crystal  space group  system  theory  remark  result
Sr2BiF2  I4/mmm  (101) surface, film 3.9 angstroms in thickness  r2SCAN+SOC  -  calculated band-gap energy 0.0 eV
Ga6P4AsSb  Pm  neutral Sb_P (site 1 of 4), 24-atom supercell, elemental reference states  vdW-DF-C09  doubtful: it includes the strain energy of another functional's geometry  formation energy E_f 1.0 eV
Au9In3Bi2Sb  R3  -  PBEsol  -  cell volume per atom 22 Å³/atom
Cr8Ru  I4/mmm  neutral C_i, 27-site supercell  LAK  -  D(E) averaged from about 0.4 eV below to about 0.4 eV above E_F 0.843 states/eV per atom
Ga2Al5P4As3  R3m  neutral Al_As (site 1 of 3), 42-atom supercell, elemental reference states  HSE06  doubtful: it includes the strain energy of another functional's geometry  formation energy E_f 4.0 eV
Cr3Pd  Pm-3n  -  r²SCAN  -  D(E) averaged from about 0.4 eV below to about 0.4 eV above E_F 1.302 states/eV per atom; G_Hill 57.22 GPa; aggregate Young's modulus Y (VRH) 159.8 GPa; C11 407.0 GPa; C12 181.6 GPa; C44 35.02 GPa
filled skutterudite LaRu4As12  Im-3  Pt substituting for Ru, 1 in 8  HSE12  -  D(E) averaged from about 0.4 eV below to about 0.4 eV above E_F 0.046 states/eV per atom
Li2Ba2ZrS5  C2/m  Zn_Li, 1 out of 6  SevenNet-l3i5 (machine-learned potential)  -  substitution energy E_sub 1.1 eV
PdSeI2  P-1  (010) surface, film 6.3 angstroms in thickness  PBEsol  -  calculated band-gap energy 0.0 eV
beta-Li3PO4  -  Br_O (site 3 of 3), 1 out of 16  optPBE-vdW  -  net spin magnetization integrated over the cell 1 μ_B; largest atomic spin magnetic moment 0.267 μ_B
RhNi3Se8  P-3m1  -  rVV10  -  D(E) averaged from about 0.4 eV below to about 0.4 eV above E_F 0.462 states/eV per atom
AlGa5Te6  Cm  -  HSE06+D3(BJ)  -  cell volume per atom 29 Å³/atom